Simulation summary

KScTi2O6 [C2/c], (001) surface, 5.9 Å film by DFT-r2SCAN → calculated bandgap energy 4.01 eV
Ni6SnTeSe(100) surface [No. 107], 7.4 Å thick film by DFT-HSE06 → calculated bandgap energy 0.00 eV
Fr2AgAuCl6(100) surface [No. 139], 3.6 Å thick film by DFT-HSE06 → calculated bandgap energy 2.56 eV
YTaGe [P4/nmm], (100) surface, 4.0 Å film by DFT-HSE06 → calculated bandgap energy 0.00 eV
Sr2PdNiAs4 [No. 6] by DFT-r2SCAN → calculated bandgap energy 0.00 eV
KNa2Sb, slab model of the (110) surface, thickness t ≈ 8 Å by N12 → calculated bandgap energy 0.00 eV
PdNi6(11-20) surface [No. 166], 6.3 Å thick film by DFT (LDA) → calculated bandgap energy 0.00 eV
Cr4AlGeC2 [No. 187] by DFT-r2SCAN → calculated bandgap energy 0.00 eV
monoclinic RhBi2(001) surface, 9.3 Å thick film by DFT-HSE06 → calculated bandgap energy 0.00 eV [experiment: bulk RhBi2 (phase not stated): band gap 0 eV (a metal, no gap)]
HoCo2Si2(100) surface [No. 139], 5.7 Å thick film by DFT-PBEsol → calculated bandgap energy 0.00 eV
Ba2GaSnAs [P21/m], (100) surface, 22.6 Å film by DFT-HSE06 → calculated bandgap energy 0.28 eV
Ti3Br5Cl [No. 8] by DD-r2SCANH → calculated bandgap energy 1.14 eV
Au7CuAl2(100) surface [No. 139], 4.1 Å thick film by DFT-HSE06 → calculated bandgap energy 0.00 eV
Ge5S6 [C2/m] by DFT-HSE06 → calculated bandgap energy 0.00 eV
CoRhCu2Al4 [No. 35] by TM → calculated bandgap energy 0.00 eV
LaPd2Sn2 [No. 12] by v2-sregTM → calculated bandgap energy 0.00 eV
CaPdAuGa2, (100) film, about 8 Å thick (on the ordered crystal's own axes) by HSEsol → calculated bandgap energy 0.00 eV
GaAlSe3 [Cmc21] by r2SCAN+D3(BJ) → calculated bandgap energy 2.17 eV
PbAl2ZrO6(10-10) surface [No. 164], 11.9 Å thick film by DFT-HSE06 → calculated bandgap energy 3.12 eV
Sr2NF(001) surface [No. 227], 5.3 Å thick film by DFT-HSE06 → calculated bandgap energy 1.36 eV
ordered Hg0.5Zn0.5S0.5Se0.5(110) surface [No. 17], 16.3 Å thick film by HLE17 → calculated bandgap energy 1.56 eV
Ti2VGe2(100) surface [No. 127], 6.5 Å thick film by BEEF-vdW → calculated bandgap energy 0.00 eV
CaScCu2Ga2(11-20) surface [No. 164], 8.6 Å thick film by DFT-HSE06 → calculated bandgap energy 0.00 eV
Li2TlCl3(010) surface [No. 71], 12.8 Å thick film by DFT-HSE06 → calculated bandgap energy 4.49 eV